Calculated properties

HfO2 (No. 137), tetragonal structure | r2SCAN | Bader charge of Hf (on the site beside 8 O) 2.68 e | Bader charge of O (on the site beside 4 Hf) -1.34 e
HfZrO4 (Pc), N on O's site next to Ta on Hf's site, polar orthorhombic phase, Hf and Zr in alternate (001) planes, charge -2, on the O site with 2 Hf at 2.13 to 2.25 Å and 2 Zr at 2.13 to 2.26 Å | r2SCAN | Bader charge of Hf (one atom 3.8 Å from the defect's centre) 2.65 e | Bader charge of Zr (one atom 4.2 Å from the defect's centre) 2.65 e | Bader charge of O (one atom 4.5 Å from the defect's centre) -1.34 e